Calculated properties

We ran r2SCAN+D3(BJ) on VMo2NbSe8 (P-6m2) and found that its max. atomic spin moment ms is 1.129 μ_B.
When the (110) surface of CoCrO4 (Cmcm) (8.9 Å film) is calculated with PET-OMat-S (machine-learned potential), the surface energy per unit area is 1.60 J/m^2.
We ran r2SCAN on a bismuth-for-tin substitution (Bi_Sn) (4-fold site) in rhombohedral Sn2GeSi3N8 (R3m) (1 in 4) and found that its cell spin magnetic moment is 0.952 μ_B and its max. atomic spin moment ms is 0.299 μ_B.
When rhombohedral BaSrTe2 (R3m) is calculated with r2SCAN, the lattice parameter along the a axis is 4.764 Å and the unit-cell parameter c is 24.94 Å.
We ran LDA on a neutral vacancy on the gold sublattice (V_Au) (site 2 of 3) in tetragonal Ca2Au4Ga3Sn (P-4m2) (30-atom cell, from the pure elements) (remark: doubtful: it includes the strain energy of another functional's geometry) and found that its energy of formation is 1.35 eV.
When the (010) monoclinic Bi4SeTe5 surface (C2/m) (8.7 Å film) is calculated with mBEEF (remark: doubtful: it includes the strain energy of another functional's geometry), the surface energy per unit area is 0.20 J/m^2.
When a bismuth-for-selenium substitution (Bi_Se) in a sheet of MgPSe3 (1 in 24) is calculated with HISS (remark: doubtful), the ionisation energy is 6.10 eV.
We ran r2SCAN on the (0001) D019 Co3Pt surface (4.1 Å film) and found that its work function is 5.03 eV.
When a film with its surfaces parallel to the (110) planes of Ti4FeNi (about 8 Å thick, with Cu for the outermost Fe) is calculated with vdW-DF3-opt2, the near-Fermi-level density of states (DOS, window half-width ≈ 0.2 eV) is 1.064 states/eV per atom.
We ran r2SCAN on the neutral iodine self-interstitial (I_i) in tetragonal LiAg3I4 (I-42m) (32-atom cell, from the pure elements) (remark: doubtful) and found that its energy of formation is 1.09 eV.
When the (001) orthorhombic BaSn2O3 surface (Imma) (15.4 Å film) is calculated with PBEsol, the electron affinity is 3.34 eV.
We ran PBEsol on the (110) Heusler HfPd2Sn surface (9.2 Å film) and found that its surface energy per unit area is 1.46 J/m^2.
We ran PBEsol on the (001) orthorhombic TaV2Si6 surface (C222) (6.4 Å film) and found that its work function is 4.33 eV.
We ran MACE-MPA-0 (machine-learned potential) on the (100) tetragonal Li3UO4 surface (I4/mmm) (11.1 Å film) and found that its surface energy per unit area is 0.46 J/m^2.
When iridium on a lattice site (Ir_Ti) in α-titanium (P6_3/mmc) (1 in 36) is calculated with PBEsol, the ΔE_sub is -1.11 eV.
When an antimony-for-tin substitution (Sb_Sn) in stannite copper manganese tin selenide (I-42m) (1 in 4) is calculated with HSE06, the cell spin magnetic moment is 19.5 μ_B and the max. atomic spin moment ms is 4.502 μ_B.
We ran TM on the (010) monoclinic MgLa2ZrO6 surface (P2_1/c) (11.5 Å film) and found that its theoretical smallest direct gap is 3.289 eV.
When the (100) tetragonal Ti3GaN surface (P4/mbm) (14.1 Å film) is calculated with HSE06, the work function is 2.54 eV.
When Pb substituting for Sb in Ti2Ni9Sb (P4/mmm) (1 in 4) is calculated with HSE06, the ΔE_sub is 1.08 eV.
When a neutral Y vacancy in Mg3Y3CuGe2 (P-62m) (27-atom cell) is calculated with HSE06, the near-Fermi-level density of states (DOS, window half-width ≈ 0.4 eV) is 0.267 states/eV per atom.
When the (10-10) surface of Sc3Pt2Ga3 (P-62m) (6.1 Å film) is calculated with r2SCAN+SOC, the surface energy per unit area is 1.70 J/m^2.
When the (101) tetragonal AgAl4 surface (I4/mmm) (5.7 Å film) is calculated with r2SCAN, the work function is 4.21 eV.
We ran SOGGA on BaSr3O8 (Immm) (remark: doubtful: it includes the strain energy of another functional's geometry) and found that its ΔH_mix relative to BaO2 (I4/mmm) and SrO2 (I4/mmm) is 13.12 meV atom⁻¹.
We ran HSE06 on a lead-for-copper substitution (Pb_Cu) in monoclinic LaCuZr2N4 (P2_1/m) (1 in 4) and found that its theoretical largest spacing between adjacent energy levels near the Fermi level is 0.744 eV and its theoretical E_gap (HOMO-LUMO) is 0.000 eV.